Relaxed structures from a DFT study of N on C's site at the 90° Shockley partial in C (Fd-3m)

They can include metastable forms and reference structures, such as a clean host or a free molecule. Learned potentials proposed many of the starting structures, and made any amorphous part.

The defect in the dipole's cell (C575N, charge -1), relaxed in r2SCAN:
576
Lattice="12.3639 -12.4029 0.0097 13.8274 12.4029 -0.0127 0 0 10.0687" pbc="T T T"
C 12.925 -10.569 0.012
C 14.336 -10.036 0.015
C 9.908 -8.529 0.008
C 14.277 -8.491 0.012
C 11.36 -7.995 0.01
C 15.701 -7.958 0.009
C 6.916 -6.474 0.009
C 11.338 -6.443 0.009
C 15.688 -6.431 0.009
C 12.797 -5.925 0.01
C 17.129 -5.923 0.003
C 12.817 -4.38 0.012
C 17.146 -4.404 0.01
C 5.401 -3.853 0.002
C 14.282 -3.871 0.012
C 18.591 -3.917 0.02
C 9.895 -3.846 0.007
C 18.627 -2.392 0.031
C 9.958 -2.29 0.011
C 14.349 -2.329 0.015
C 2.362 -1.816 0.013
C 11.475 -1.79 0.012
C 15.814 -1.828 0.014
C 15.929 -0.277 0.023
C 2.198 -0.247 0.03
C 11.624 -0.244 0.022
C 0.711 0.264 0.012
C 4.981 0.317 0.045
C 13.107 0.26 0.013
C 17.653 1.731 0.002
C 13.248 1.806 0.012
C 22.365 1.753 -0.003
C 4.833 1.895 0.006
C 8.996 1.931 0.019
C 19.237 2.191 0.019
C 14.737 2.313 0.01
C 23.805 2.325 -0.003
C 10.429 2.378 0.008
C 19.26 3.792 0.007
C 10.485 3.903 0.005
C 14.813 3.858 0.007
C 20.75 4.334 0
C 11.932 4.396 0.004
C 16.299 4.362 0.007
C 11.956 5.927 0.001
C 16.318 5.918 0.003
C 7.638 5.954 -0.005
C 9.08 6.442 0.005
C 13.401 6.44 -0.001
C 17.789 6.436 0.002
C 9.077 7.954 0.013
C 13.385 7.981 -0.005
C 17.769 8.004 -0.003
C 14.823 8.504 -0.005
C 14.76 10.051 -0.006
C 20.065 -1.934 0.089
C 8.774 0.448 0.176
C 20.347 -0.469 0.338
C 7.272 0.459 0.843
C 21.897 -0.445 1.074
C 6.945 1.946 1.139
C 7.66 -3.818 1.234
C 7.673 -2.235 1.204
C 22.116 -1.938 1.244
C 18.054 -0.316 1.25
C 24.746 0.243 1.24
C 8.325 2.477 1.249
C 5.481 4.463 1.231
C 12.595 10.033 1.244
C 14.006 10.566 1.249
C 13.859 12.137 1.249
C 10.75 -10.59 1.263
C 12.175 -10.052 1.269
C 12.107 -8.506 1.268
C 16.425 -8.467 1.261
C 9.144 -8.033 1.266
C 13.543 -7.981 1.269
C 9.126 -6.456 1.264
C 13.524 -6.439 1.269
C 17.841 -6.435 1.255
C 19.285 -5.951 1.264
C 6.178 -5.947 1.268
C 10.6 -5.929 1.268
C 14.97 -5.922 1.268
C 19.29 -4.452 1.274
C 6.169 -4.353 1.258
C 10.616 -4.368 1.269
C 14.99 -4.389 1.269
C 20.722 -3.964 1.302
C 12.1 -3.861 1.271
C 16.442 -3.889 1.269
C 20.718 -2.468 1.328
C 16.498 -2.354 1.27
C 3.132 -2.323 1.273
C 12.167 -2.314 1.275
C 17.947 -1.877 1.275
C 4.591 -1.763 1.282
C 13.654 -1.808 1.274
C 9.261 -1.742 1.252
C 13.775 -0.261 1.279
C 4.438 -0.199 1.342
C 9.513 -0.19 1.315
C 15.25 0.241 1.272
C 2.894 0.293 1.302
C 10.969 0.282 1.289
C 19.888 1.679 1.316
C 11.099 1.832 1.273
C 15.429 1.785 1.271
C 2.713 1.856 1.267
C 21.532 2.209 1.259
C 12.562 2.329 1.271
C 16.96 2.28 1.269
C 4.101 2.405 1.259
C 17.023 3.833 1.268
C 21.489 3.807 1.256
C 12.635 3.872 1.265
C 8.346 3.963 1.257
C 18.525 4.326 1.27
C 9.784 4.428 1.261
C 14.101 4.379 1.264
C 9.8 5.939 1.263
C 14.125 5.924 1.26
C 18.532 5.914 1.261
C 11.238 6.441 1.258
C 15.586 6.439 1.259
C 11.226 7.967 1.254
C 15.567 7.992 1.256
C 12.651 8.492 1.252
C 17.022 8.524 1.256
C 19.525 0.148 1.425
C 7.369 -0.158 2.317
C 22.5 0.194 2.423
C 6.205 2.473 2.436
C 12.927 -10.568 2.527
C 14.337 -10.034 2.532
C 9.905 -8.532 2.523
C 14.277 -8.493 2.528
C 11.359 -7.997 2.525
C 15.7 -7.965 2.525
C 6.917 -6.472 2.525
C 11.337 -6.444 2.526
C 15.687 -6.439 2.525
C 8.389 -5.93 2.519
C 12.797 -5.926 2.527
C 17.123 -5.934 2.52
C 12.818 -4.381 2.529
C 17.137 -4.424 2.526
C 8.394 -4.344 2.512
C 18.576 -3.958 2.527
C 14.283 -3.872 2.529
C 5.433 -3.823 2.522
C 9.889 -3.839 2.528
C 18.592 -2.474 2.537
C 22.828 -2.405 2.512
C 9.941 -2.279 2.534
C 14.35 -2.33 2.53
C 5.391 -2.222 2.514
C 2.355 -1.818 2.525
C 11.467 -1.787 2.538
C 15.814 -1.832 2.529
C 7.019 -1.7 2.451
C 15.931 -0.284 2.523
C 24.044 -0.295 2.471
C 2.192 -0.247 2.535
C 17.394 0.186 2.497
C 0.716 0.264 2.517
C 13.104 0.261 2.546
C 17.648 1.735 2.545
C 13.249 1.807 2.533
C 22.338 1.755 2.49
C 4.808 1.944 2.525
C 8.964 1.88 2.518
C 14.74 2.314 2.53
C 23.798 2.317 2.503
C 10.414 2.355 2.527
C 19.259 3.802 2.546
C 10.477 3.892 2.521
C 14.815 3.859 2.525
C 6.202 3.969 2.473
C 20.753 4.338 2.52
C 11.929 4.389 2.522
C 16.302 4.364 2.524
C 7.632 4.458 2.509
C 11.953 5.923 2.517
C 16.321 5.922 2.519
C 7.639 5.957 2.518
C 9.083 6.439 2.525
C 13.4 6.438 2.517
C 17.796 6.442 2.518
C 9.08 7.943 2.534
C 13.384 7.979 2.512
C 17.779 8.021 2.513
C 10.502 8.469 2.514
C 14.821 8.502 2.512
C 14.756 10.049 2.508
C 11.854 10.545 2.497
C 19.977 -1.947 2.625
C 11.614 -0.243 2.556
C 8.82 0.318 2.556
C 19.245 2.22 2.571
C 5.03 0.446 2.697
C 19.655 -0.464 2.905
C 6.52 0.454 3.376
C 18.145 -0.446 3.627
C 21.959 -0.321 3.713
C 24.741 0.244 3.743
C 6.848 1.935 3.671
C 10.743 -10.592 3.775
C 12.172 -10.054 3.783
C 12.105 -8.507 3.785
C 16.423 -8.461 3.789
C 9.157 -8.015 3.783
C 13.542 -7.982 3.786
C 9.135 -6.448 3.78
C 13.523 -6.44 3.786
C 17.844 -6.434 3.776
C 6.178 -5.947 3.784
C 10.604 -5.925 3.784
C 14.969 -5.925 3.785
C 19.285 -5.945 3.787
C 6.169 -4.356 3.778
C 10.62 -4.367 3.785
C 14.989 -4.394 3.788
C 19.293 -4.442 3.794
C 20.729 -3.959 3.805
C 12.104 -3.86 3.787
C 16.437 -3.899 3.786
C 7.657 -3.819 3.77
C 20.721 -2.456 3.828
C 16.491 -2.374 3.789
C 3.122 -2.332 3.779
C 12.174 -2.315 3.791
C 7.665 -2.232 3.752
C 17.927 -1.928 3.774
C 22.098 -1.896 3.761
C 4.559 -1.764 3.777
C 13.664 -1.807 3.79
C 9.222 -1.742 3.812
C 13.798 -0.262 3.796
C 4.288 -0.192 3.839
C 15.287 0.242 3.788
C 2.844 0.286 3.804
C 10.918 0.289 3.825
C 20.128 1.714 3.84
C 11.089 1.833 3.793
C 15.439 1.787 3.79
C 2.709 1.86 3.785
C 12.561 2.328 3.788
C 16.96 2.282 3.788
C 21.584 2.284 3.781
C 4.1 2.421 3.786
C 8.29 2.397 3.76
C 17.024 3.837 3.785
C 21.523 3.84 3.776
C 8.328 3.926 3.767
C 12.634 3.871 3.782
C 18.524 4.338 3.791
C 9.775 4.409 3.777
C 14.102 4.378 3.781
C 5.484 4.459 3.753
C 9.795 5.926 3.779
C 14.125 5.923 3.777
C 18.531 5.919 3.78
C 11.237 6.433 3.774
C 15.586 6.437 3.776
C 11.227 7.959 3.769
C 15.566 7.989 3.772
C 12.652 8.491 3.767
C 17.018 8.519 3.771
C 12.596 10.034 3.76
C 14.009 10.566 3.763
C 13.864 12.137 3.754
C 9.366 -0.194 3.862
C 20.506 0.168 3.943
C 6.428 -0.177 4.83
C 12.925 -10.569 5.046
C 14.336 -10.035 5.049
C 9.91 -8.527 5.043
C 14.278 -8.491 5.046
C 11.362 -7.994 5.044
C 15.701 -7.957 5.044
C 6.919 -6.47 5.044
C 11.339 -6.441 5.044
C 15.689 -6.43 5.044
C 8.392 -5.932 5.037
C 12.799 -5.924 5.045
C 17.131 -5.922 5.039
C 8.399 -4.353 5.028
C 12.82 -4.378 5.047
C 17.149 -4.403 5.046
C 5.402 -3.852 5.037
C 14.288 -3.869 5.047
C 9.895 -3.845 5.042
C 22.834 -2.422 5.018
C 5.343 -2.294 5.027
C 9.958 -2.289 5.045
C 14.358 -2.326 5.049
C 2.362 -1.816 5.047
C 11.476 -1.79 5.047
C 15.833 -1.829 5.046
C 6.796 -1.726 4.963
C 15.999 -0.288 5.024
C 24.096 -0.289 5.001
C 17.558 0.193 4.999
C 22.651 0.186 4.958
C 0.711 0.264 5.044
C 13.114 0.26 5.048
C 17.697 1.733 5.024
C 13.252 1.805 5.047
C 22.373 1.755 5.029
C 4.833 1.894 5.041
C 14.744 2.312 5.045
C 23.809 2.326 5.031
C 10.428 2.378 5.044
C 6.207 2.453 4.968
C 19.268 3.802 5.048
C 10.485 3.903 5.04
C 14.816 3.857 5.042
C 6.197 3.96 5.002
C 20.756 4.341 5.037
C 7.63 4.449 5.024
C 11.932 4.396 5.039
C 16.302 4.36 5.042
C 11.956 5.927 5.035
C 16.319 5.918 5.037
C 7.638 5.953 5.032
C 9.082 6.436 5.038
C 13.402 6.44 5.034
C 17.79 6.437 5.037
C 9.081 7.941 5.044
C 13.385 7.981 5.029
C 17.769 8.005 5.031
C 10.506 8.461 5.021
C 14.823 8.504 5.03
C 14.76 10.051 5.028
C 11.862 10.541 5.012
C 18.596 -3.917 5.054
C 18.637 -2.39 5.063
C 20.085 -1.942 5.117
C 2.198 -0.247 5.063
C 11.626 -0.244 5.058
C 4.981 0.317 5.08
C 8.996 1.931 5.054
C 19.262 2.212 5.063
C 8.773 0.448 5.211
C 20.411 -0.459 5.358
C 7.272 0.459 5.878
C 21.919 -0.448 6.102
C 7.673 -2.235 6.239
C 6.945 1.947 6.174
C 10.753 -10.589 6.297
C 12.177 -10.052 6.303
C 12.108 -8.505 6.303
C 16.425 -8.465 6.296
C 9.147 -8.032 6.301
C 13.545 -7.979 6.304
C 9.128 -6.455 6.299
C 13.526 -6.437 6.303
C 17.843 -6.431 6.292
C 6.179 -5.946 6.303
C 10.602 -5.928 6.303
C 14.973 -5.919 6.303
C 19.284 -5.945 6.302
C 6.17 -4.353 6.293
C 10.617 -4.367 6.303
C 14.996 -4.384 6.305
C 19.293 -4.442 6.313
C 20.731 -3.975 6.327
C 12.103 -3.86 6.305
C 16.45 -3.881 6.306
C 7.661 -3.818 6.269
C 20.74 -2.494 6.346
C 3.132 -2.323 6.307
C 12.172 -2.313 6.308
C 16.514 -2.344 6.309
C 17.971 -1.861 6.319
C 22.129 -1.944 6.274
C 4.59 -1.763 6.316
C 13.664 -1.806 6.306
C 9.262 -1.741 6.286
C 13.799 -0.262 6.301
C 18.131 -0.317 6.318
C 9.514 -0.19 6.349
C 15.301 0.241 6.294
C 24.749 0.244 6.272
C 2.893 0.293 6.336
C 10.971 0.282 6.322
C 11.1 1.832 6.306
C 15.45 1.782 6.299
C 2.714 1.857 6.301
C 21.541 2.208 6.297
C 12.564 2.329 6.304
C 16.98 2.271 6.304
C 4.101 2.406 6.293
C 8.325 2.478 6.284
C 17.031 3.829 6.299
C 21.494 3.809 6.292
C 12.636 3.871 6.299
C 8.346 3.964 6.293
C 18.529 4.328 6.307
C 9.785 4.427 6.296
C 14.103 4.378 6.298
C 5.482 4.465 6.266
C 9.801 5.938 6.298
C 14.126 5.924 6.294
C 18.534 5.916 6.297
C 11.238 6.441 6.293
C 15.587 6.439 6.294
C 11.227 7.967 6.288
C 15.567 7.992 6.29
C 12.652 8.492 6.286
C 17.022 8.524 6.291
C 12.596 10.033 6.278
C 14.006 10.566 6.283
C 13.859 12.137 6.281
C 4.437 -0.199 6.376
C 19.92 1.677 6.359
C 19.607 0.125 6.451
C 7.37 -0.158 7.352
C 8.394 -4.344 7.546
C 22.834 -2.404 7.548
C 5.391 -2.222 7.548
C 7.019 -1.7 7.486
C 24.052 -0.291 7.506
C 22.526 0.194 7.465
C 22.347 1.752 7.528
C 23.801 2.318 7.539
C 6.205 2.474 7.47
C 6.202 3.971 7.507
C 7.632 4.46 7.543
C 13.384 7.98 7.546
C 17.779 8.021 7.548
C 10.504 8.47 7.55
C 14.821 8.502 7.547
C 14.756 10.049 7.543
C 11.858 10.546 7.532
C 12.927 -10.568 7.562
C 14.338 -10.033 7.567
C 9.906 -8.532 7.558
C 14.278 -8.491 7.562
C 11.36 -7.997 7.56
C 15.702 -7.962 7.56
C 6.917 -6.473 7.56
C 11.338 -6.443 7.56
C 15.69 -6.433 7.56
C 8.39 -5.93 7.554
C 12.798 -5.925 7.562
C 17.128 -5.924 7.555
C 12.82 -4.379 7.563
C 17.145 -4.406 7.564
C 14.287 -3.868 7.563
C 18.585 -3.921 7.571
C 5.433 -3.823 7.557
C 9.89 -3.839 7.562
C 18.617 -2.409 7.586
C 9.942 -2.279 7.567
C 14.358 -2.326 7.564
C 20.036 -1.932 7.614
C 2.354 -1.818 7.56
C 11.47 -1.786 7.57
C 15.828 -1.824 7.567
C 15.958 -0.276 7.557
C 2.192 -0.246 7.569
C 11.619 -0.243 7.585
C 17.452 0.193 7.595
C 0.715 0.264 7.551
C 8.821 0.318 7.59
C 13.115 0.261 7.572
C 17.664 1.733 7.586
C 13.254 1.806 7.562
C 4.808 1.944 7.56
C 8.965 1.88 7.552
C 19.247 2.21 7.607
C 14.746 2.311 7.56
C 10.414 2.355 7.561
C 19.263 3.799 7.58
C 10.477 3.893 7.556
C 14.817 3.857 7.556
C 20.753 4.336 7.556
C 11.929 4.389 7.556
C 16.304 4.361 7.556
C 11.953 5.924 7.552
C 16.322 5.921 7.552
C 7.639 5.961 7.554
C 9.083 6.44 7.561
C 13.4 6.438 7.551
C 17.797 6.443 7.553
C 9.082 7.945 7.568
N 20.09 -0.511 7.656
C 5.03 0.447 7.731
C 6.52 0.455 8.41
C 6.849 1.935 8.705
C 10.743 -10.592 8.812
C 12.172 -10.054 8.819
C 12.105 -8.507 8.82
C 16.424 -8.46 8.823
C 9.154 -8.019 8.818
C 13.542 -7.982 8.821
C 9.133 -6.451 8.814
C 13.524 -6.44 8.82
C 17.845 -6.43 8.809
C 6.177 -5.949 8.818
C 10.603 -5.926 8.818
C 14.968 -5.924 8.82
C 19.286 -5.937 8.82
C 6.169 -4.357 8.813
C 10.619 -4.368 8.818
C 14.99 -4.392 8.822
C 19.293 -4.43 8.829
C 12.103 -3.861 8.821
C 16.436 -3.89 8.823
C 20.728 -3.945 8.838
C 7.656 -3.819 8.804
C 16.497 -2.368 8.829
C 3.122 -2.332 8.813
C 12.174 -2.315 8.823
C 7.665 -2.232 8.786
C 17.941 -1.858 8.841
C 22.109 -1.889 8.803
C 4.559 -1.764 8.812
C 13.663 -1.806 8.822
C 9.223 -1.742 8.845
C 13.795 -0.26 8.824
C 21.984 -0.315 8.767
C 15.275 0.244 8.822
C 24.742 0.244 8.782
C 2.843 0.287 8.838
C 11.09 1.832 8.825
C 15.434 1.787 8.822
C 2.709 1.86 8.819
C 12.562 2.327 8.819
C 16.954 2.284 8.824
C 21.577 2.268 8.812
C 4.101 2.422 8.82
C 8.29 2.397 8.794
C 17.021 3.836 8.819
C 21.518 3.83 8.81
C 8.329 3.927 8.801
C 12.635 3.871 8.815
C 18.521 4.335 8.823
C 9.775 4.41 8.812
C 14.102 4.377 8.814
C 5.485 4.462 8.786
C 9.794 5.93 8.815
C 14.125 5.922 8.81
C 18.531 5.917 8.814
C 11.236 6.435 8.809
C 15.586 6.437 8.81
C 11.227 7.96 8.805
C 15.566 7.989 8.806
C 12.652 8.491 8.803
C 17.017 8.519 8.805
C 12.596 10.035 8.796
C 14.009 10.567 8.8
C 13.864 12.137 8.791
C 20.729 -2.436 8.86
C 18.022 -0.38 8.852
C 4.288 -0.192 8.873
C 9.367 -0.194 8.894
C 20.487 0.134 8.91
C 10.921 0.288 8.856
C 20.103 1.678 8.852
C 6.428 -0.177 9.864
C 6.796 -1.726 9.997
C 24.093 -0.288 10.043
C 22.644 0.19 10.01
C 6.207 2.453 10.002
C 6.198 3.96 10.035
C 8.391 -5.935 10.071
C 8.398 -4.354 10.062
C 22.831 -2.419 10.058
C 5.343 -2.294 10.061
C 17.424 0.189 10.056
C 7.631 4.449 10.057
C 10.505 8.465 10.059
C 11.86 10.543 10.052
